Simulation summary

Calculations on Y4Co4Ga (C2/m) with r2SCAN meta-GGA yield an atomic volume of 19.6 A^3/atom.

Calculations on δ-RbPbI$_3$ with HSE06 hybrid DFT yield a calculated direct band gap of 3.20 eV.

Calculations on monoclinic Cu15 Na1 O16 Sr8 (C2/m) with HSE06 hybrid DFT yield an atomic volume of 14.9 A^3/atom.

With r2SCAN meta-GGA, we obtain for cubic Ag1 S2 (Pa-3) a density of 4.80 g/cm^3, an E$_{compound}$ − E$_{competing}$ phases of -18 meV per atom, a cohesive energy of the solid of 3.01 eV/atom and a DOS at E$_F$ of 0.44 per eV per atom.

With r2SCAN meta-GGA, we obtain for a neutral vacancy on the O sublattice in monoclinic K1 O3 Pd1 Tb1 (C2/m) (remark: 4f moments left out) a change in net spin moment caused by a single vacancy of 0.00 μ_B.

With HSE06 hybrid DFT, we obtain for hexagonal Be1 In1 La3 S7 (P6$_3$) a calculated direct band gap of 2.66 eV and a calculated E$_g$^SOC of 2.52 eV.

Calculations on an O interstitial defect in tetragonal B2 Nb3 (P4/mbm) with r2SCAN meta-GGA yield a binding energy of a single interstitial O atom of 1.57 eV, a partial atomic volume of a single added O atom of 7.1 Å³ and a net spin moment change of the simulation cell after inserting one oxygen atom of 0.00 μ_B.

Calculations on HoCu4Cd (F-43m) with r2SCAN meta-GGA (remark: 4f moments left out) yield a net magnetization of 0.00 Bohr magnetons per atom.

With r²SCAN+rVV10, we obtain for a neutral vacancy on the Te sublattice in monoclinic As3 Sb1 Te6 (P2$_1$/m) (Te-rich regime) an energy of formation of 1.06 eV.

Calculations on orthorhombic Ac1 Hf2 N3 (Immm) with r2SCAN meta-GGA yield an atomic volume of 14.8 A^3/atom.

Calculations on monoclinic N2 Ti1 Zr2 (C2/m) with r²SCAN+rVV10 yield a G-modulus of 125 GPa and a Young modulus of 313 GPa.

With r²SCAN+U, we obtain for a neutral Mn vacancy in Rb2MnF4 (I4/mmm) a change in net spin moment caused by a single vacancy of 3 μ_B.

With r2SCAN meta-GGA, we obtain for Zr12Al12C4S (F-43m) (no spin) a formation enthalpy of -0.66 eV/atom.

With r2SCAN meta-GGA, we obtain for a dilute Cu solute in Ag5Au2 (C2/c) a Cu solution enthalpy of 0.30 eV, a solution energy of Cu at the solubility limit of 0.30 eV, a Cu impurity relaxation volume Ω$_{rel}$ of -5.3 Å³ and a Cu–vacancy binding energy of -0.02 eV.

Calculations on tetragonal Nb1 Se1 Ta1 (P4/nmm) with r2SCAN meta-GGA yield a G-modulus of 41 GPa and a Young modulus of 102 GPa.

With r²SCAN, against HSE06's band edges, we obtain for Cu substituting for Be in cubic Be1 Se4 Zn3 (P-43m) an acceptor ionization energy of 1.19 eV and a deepest defect level measured from the nearest band edge of 1.19 eV.